At the DFT (r2SCAN) level, HfFe4In (space group #216) shows a wavelength of the reflectance dip of 440 nm and a reflectivity at the dip of 46 %. At the DFT (r2SCAN) level, LaIr2Zn2B (space group #123) shows a mean atomic volume of 16.4 A^3/atom. At the hybrid DFT (HSE06) level, Rb3Bi(AsO4)2 (space group P-3m1) shows a theoretical electronic band gap of 4.04 eV. According to DFT (r2SCAN), Zr4PtN2 (space group Cmcm) has an average net Bader charge per Zr atom of 1.60 e, an average net Bader charge per Pt atom of -2.46 e and an average net Bader charge per N atom of -1.97 e.